HSE run on CsRbK4O2Cl2 (space group P4/m) finished: heat of formation = -1.4 eV atom⁻¹
r2SCAN+SOC run on AlB3As4 (space group R3m), (11-20) surface, 7.0 Å film (remark: doubtful: it includes the strain energy of another functional's geometry) finished: surface formation energy = 0.9 J/m²